{"compound": "Au-Sn compound AuSn", "space_group": "Cmcm", "method": "DFT (r2SCAN)", "real part of the dielectric constant at a wavelength of 633 nm": -25, "dielectric loss factor ε″ at 633 nm wavelength": 13}
{"compound": "Ba-Ag-Zn compound Ba5Ag2Zn", "space_group": "I4/mcm", "method": "DFT (r2SCAN)", "modulus of rigidity [GPa]": 6.2, "tensile modulus [GPa]": 16.7, "Poisson ratio (ν)": 0.34, "density ρ [g/cm³]": 4.83, "bulk modulus [GPa]": 17.2, "Ranganathan–Ostoja-Starzewski anisotropy index": 0.10}
{"compound": "Ra2RuF8", "space_group": "C2/m", "method": "hybrid DFT (HSE06)", "theoretical bandgap energy [eV]": 2.82}
{"compound": "copper rhodium oxide (CuRhO3)", "space_group": "Cmmm", "method": "r2SCAN+U", "absorptive part of the interband relative permittivity at 3 eV": 5.4, "absorptive part of the interband relative permittivity at 5 eV": 6.3}
{"compound": "Ba-Sr-Ca compound BaSr2Ca3", "space_group": "P4/mmm", "method": "DFT (r2SCAN)", "density ρ [g/cm³]": 2.34}
{"compound": "K2S2O5", "space_group": "P21/m", "method": "DFT (r2SCAN)", "C11 [GPa]": 42.0, "C12 [GPa]": 25.4, "C13 [GPa]": 13.2, "C22 [GPa]": 46.6, "C23 [GPa]": 12.1, "C33 [GPa]": 33.1}
{"compound": "Mg-In-Sn compound MgIn2Sn2", "space_group": "P4/mbm", "method": "DFT (r2SCAN)", "average atomic basin volume of magnesium from Bader analysis [Å³]": 10.2, "average atomic basin volume of indium from Bader analysis [Å³]": 28.8, "average atomic basin volume of tin from Bader analysis [Å³]": 33.8}
{"compound": "RuSbS", "space_group": "P21/c", "method": "DFT (r2SCAN)", "ΔE_hull [meV/atom]": 0.0, "E_coh per atom [eV atom⁻¹]": 4.47, "density ρ [g/cm³]": 7.63, "ΔEf with SOC [eV atom⁻¹]": -0.532, "observed": "density = 7.76 g/cm³ (arsenopyrite type, 298 K, X-ray density)"}
{"compound": "Ti-V-Al compound Ti3V2Al3", "space_group": "Immm", "method": "DFT (r2SCAN)", "Ti–V nearest-neighbor distance [Å]": 2.62, "V–Al nearest-neighbor distance [Å]": 2.66, "Ti–Al nearest-neighbor distance [Å]": 2.72}
{"compound": "Ca3Cd2Ga", "space_group": "P-3m1", "method": "DFT (r2SCAN)", "mean ε2 over 800–2500 nm (interband only, no Drude term)": 17}
{"compound": "C10H22N2O", "space_group": "C2/c", "method": "r2SCAN+rVV10", "hole effective mass along the b axis [mₑ]": 3.4, "mh* along c [mₑ]": 8.9}
{"compound": "Sr-Zn-Sn-Bi compound Sr2Zn4Sn3Bi", "space_group": "P-4m2", "method": "DFT (r2SCAN)", "EFG tensor eigenvalue Vzz for Sr [×10²¹ V/m²]": 1.95, "η of the EFG at Sr": 0.33, "magnitude of the Sr quadrupole coupling constant [MHz]": 14.3, "highest ν_NQR(Sr) [MHz]": 2.37, "EFG tensor eigenvalue Vzz for Bi [×10²¹ V/m²]": -46.5, "η of the EFG at Bi": 0.00}